## methylated amorphous SiO2 with 2.8 Si-CH3/nm² and 1.4 OH/nm² (model of SiOCH), reaction [C4H10O3Si]H* + RuO4 → [C4H10O3Si]RuO3(OH)* at a full inhibitor layer of butyltrihydroxysilane (bound by Si(nBu)(OH)3 → SiC4H11O3* + H*; 2.8 per nm²), less one molecule per cell,, surface cell area 1.45 nm², p = 10 Pa
transition-state theory on optB88-vdW//r2SCAN+rVV10 results
remark: not checked against measurements; an unconfirmed saddle; one patch of a glass that a learned potential made; the slab may have a lower form; with estimated vibrations
log10 k_fwd (k_fwd in s⁻¹, adsorbed reactant) at 250 °C: -0.9

## amorphous Ta2O5 with 4.7 OH per nm², reaction O-H* + HfCp2Cl2 → O-Hf(C5H5)Cl2* + CpH (HfCp2Cl2 = dichlorobis(cyclopentadienyl)hafnium), 1.27 nm² cell, gas at 10 Pa
transition-state theory on rev-vdW-DF2//r2SCAN+rVV10 results
remark: this method missed its lab check on sticking probabilities; one patch of a glass that a learned potential made; the slab has a lower form; with estimated vibrations
log10 k_fwd (k_fwd in s⁻¹, adsorbed reactant) at 250 °C: 2.3

## amorphous Si3N4 film surface with NH2 and NH site densities of 4.3 and 4.3 nm⁻², respectively, reaction N-[C3H7Cl2Si]* + Ru(EtCp)2 → N-Ru(EtCp)* + [C3H7Cl2Si]EtCp (Ru(EtCp)2 = bis(ethylcyclopentadienyl)ruthenium) at a full inhibitor layer of trichloro(propyl)silane (bound by Si(nPr)Cl3 + H* → SiC3H7Cl2* + HCl; 2.6 per nm²), less one molecule per cell,, surface cell area 1.16 nm², p = 10 Pa
transition-state theory on HSE06-D3(BJ)//r2SCAN+rVV10 results
remark: not checked against measurements; a spectator ligand has slipped on or left its metal; from a constrained structure, not a true saddle; its edge-sharing tetrahedra may be unusually reactive; one patch of a glass that a learned potential made; the slab has a lower form; with estimated vibrations
log10 k_fwd (k_fwd in s⁻¹, adsorbed reactant) at 250 °C: -24.8

## model of the native oxide film on cobalt, wurtzite CoO(0001) with bridging OH at a surface density of 5.7 nm⁻², reaction [C5H7O2]* + Ru(EtCp)2 → EtCp* + [C5H7O2]Ru(EtCp)* (Ru(EtCp)2 = bis(ethylcyclopentadienyl)ruthenium) at a full inhibitor layer of acetylacetone (enol) (bound by Hacac + OH* → C5H7O2* + H2O; 2.8 per nm²), surface cell area 1.40 nm², p = 10 Pa
transition-state theory on rev-vdW-DF2//r2SCAN+rVV10 results
remark: not checked against measurements; a structure isn't fully relaxed; from a constrained structure, not a true saddle; this method nearly closes the oxide's gap; with estimated vibrations
log10 k_fwd (k_fwd in s⁻¹, adsorbed reactant) at 250 °C: -43.0

## hydroxylated m-ZrO2(-111) with 4.5 bridging OH/nm², reaction MoCl5 → MoCl4* + Cl* at a full inhibitor layer of aniline (bound by aniline + OH* → C6H6N* + H2O; 2.3 per nm²), less one molecule per cell,, surface cell area 1.33 nm², p = 10 Pa
transition-state theory on rev-vdW-DF2//r2SCAN+rVV10 results
remark: not checked against measurements; with estimated vibrations
log10 k_fwd (k_fwd in s⁻¹, adsorbed reactant) at 400 °C: 9.7

## bare W(110), reaction [CH3O3S]* + Hf(NMe2)4 → NMe2* + [CH3O3S]Hf(NMe2)3* (Hf(NMe2)4 = tetrakis(dimethylamido)hafnium) at a full inhibitor layer of methanesulfonic acid (bound by MeSO3H → CH3SO3* + ½ H2; 6.1 per nm²), less one molecule per cell,, 1.48 nm² cell, gas at 10 Pa
transition-state theory on rev-vdW-DF2//r2SCAN+rVV10 results
remark: not checked against measurements; a lower path may exist; an unconfirmed saddle; its electronic state is in doubt; with estimated vibrations
log10 k_fwd (k_fwd in s⁻¹, adsorbed reactant) at 250 °C: -13.9

## model native oxide of W: a-WO3, 4.1 OH nm⁻², reaction MoO2Br2 → MoO2Br* + Br*, surface cell area 1.46 nm², p = 10 Pa
transition-state theory on ωB97M-V//r2SCAN+rVV10 results
remark: r2SCAN+rVV10 missed its lab check on sticking probabilities; a lower path may exist; a structure isn't fully relaxed; one patch of a glass that a learned potential made; the saddle may be that of another motion; with estimated vibrations
log10 k_fwd (k_fwd in s⁻¹, adsorbed reactant) at 250 °C: 8.7

## a-Al2O3 (7.2 OH/nm²), reaction [C2F3O2]* + MoO2Cl2 → Cl* + [C2F3O2]MoO2Cl* at a full inhibitor layer of CF3COOH (bound by CF3COOH + OH* → C2O2F3* + H2O; 3.6 per nm²), less one molecule per cell,, surface cell area 1.11 nm², p = 10 Pa
transition-state theory on optB88-vdW//r2SCAN+rVV10 results
remark: not checked against measurements; one patch of a glass that a learned potential made; the slab has a lower form; with estimated vibrations
log10 k_fwd (k_fwd in s⁻¹, adsorbed reactant) at 400 °C: 0.7

## amorphous HfO2 with 6.7 OH per nm², reaction O-H* + HfCp(NMe2)3 → O-Hf(C5H5)(NMe2)2* + HNMe2 (HfCp(NMe2)3 = (cyclopentadienyl)tris(dimethylamido)hafnium) at a full inhibitor layer of pivalic acid (bound by tBuCOOH + OH* → C5H9O2* + H2O; 3.3 per nm²), less one molecule per cell,, 1.19 nm² cell, gas at 10 Pa
transition-state theory on ωB97M-V//r2SCAN+rVV10 results
remark: not checked against measurements; one patch of a glass that a learned potential made; with estimated vibrations
log10 k_fwd (k_fwd in s⁻¹, adsorbed reactant) at 250 °C: -12.3

## Mo(110) (clean surface), reaction [C4H7O]* + Ru(EtCp)2 → EtCp* + [C4H7O]Ru(EtCp)* (Ru(EtCp)2 = bis(ethylcyclopentadienyl)ruthenium) at a full inhibitor layer of butanal (bound by butanal → C4H7O* + ½ H2; 5.9 per nm²), less one molecule per cell,, surface cell area 1.54 nm², p = 10 Pa
transition-state theory on rev-vdW-DF2//r2SCAN+rVV10 results
remark: not checked against measurements; from a constrained structure, not a true saddle; with estimated vibrations
log10 k_fwd (k_fwd in s⁻¹, adsorbed reactant) at 250 °C: -46.1

## clean TiN(100), reaction [C2F3O2]* + MoCl5 → Cl* + [C2F3O2]MoCl4* at a full inhibitor layer of CF3COOH (bound by CF3COOH → C2O2F3* + ½ H2; 5.6 per nm²), surface cell area 1.78 nm², p = 10 Pa
transition-state theory on optB88-vdW//r2SCAN+rVV10 results
remark: not checked against measurements; from a constrained structure, not a true saddle; with estimated vibrations
log10 k_fwd (k_fwd in s⁻¹, adsorbed reactant) at 400 °C: -19.4

## bare Ru(0001), reaction [C4H9S]* + Hf(NMe2)4 → NMe2* + [C4H9S]Hf(NMe2)3 (Hf(NMe2)4 = tetrakis(dimethylamido)hafnium) at a full inhibitor layer of butanethiol (bound by BuSH → C4H9S* + ½ H2; 5.7 per nm²), 1.57 nm² cell, gas at 10 Pa
transition-state theory on rev-vdW-DF2//r2SCAN+rVV10 results
remark: not checked against measurements; a surface atom is drawn up, over an unknown barrier; an inhibitor lifts off the surface, over an unknown barrier; from a constrained structure, not a true saddle; with estimated vibrations
log10 k_fwd (k_fwd in s⁻¹, adsorbed reactant) at 250 °C: -43.7